SCAN gives the Pd-Co-Al compound Pd2CoAl [P3m1] (P = 2.5 GPa) an average DOS within approximately ±0.2 eV of the Fermi level of 0.353 states/eV per atom, a ⟨v_F⟩ of 6.534 10⁵ m/s, a near-E_F spin polarization of 5.32 % and a highest spin moment of any atom of 1.641 μB. LDA predicts that Fe3Pt2Pd3 [P-4m2] (on the lattice of Fe3Pt2Ni3) has an average DOS within approximately ±0.2 eV of the Fermi level of 1.006 states/eV per atom, a near-E_F spin polarization of -30.45 % and a highest spin moment of any atom of 2.710 μB. PBEsol predicts that Mo2TiNbN4 [Pmmm] (on the lattice of Hf2TiNbN4) has an average DOS within approximately ±0.2 eV of the Fermi level of 0.666 states/eV per atom. r2SCAN predicts that cobalt zirconium phosphide (CoZrP2) [P4/nmm] has an average DOS within approximately ±0.2 eV of the Fermi level of 0.582 states/eV per atom.